Compound	Case	Theory	Remark	Mean length of its Hf-F bonds to the surface before the kick [angstrom]	pre-kick Hf-F bond length in the group [angstrom]	Σq_Bader of the group before the kick [e]	Bader partial charge on the recoil hafnium atom before it is kicked [e]	avg. Bader charge (bonded F neighbors, pre-kick) [e]
surface of amorphous HfO₂, initially bare, where 7.5 O per nm² are each replaced by 2 F	recoil ejection of HfF from the surface, kick along the outward normal to the group HfF as a whole, which has 6 Hf-F bonds to the surface and whose Hf lies 1.82 Å below the highest atom, 1.19 nm² cell at 0 K	r2SCAN meta-GGA	a learned potential made the glass	2.10	1.86	2.17	2.80	-0.74